Calculations on Cr4Al13Ge4 (#216) with PBE yield an E_f of -0.10 eV/atom.